Computed values

formula	symmetry	functional	density of states N(E) averaged over approximately E_F ± 0.4 eV [states/eV per atom]
Ta2Ag	Cmmm	DFT-PBE	0.925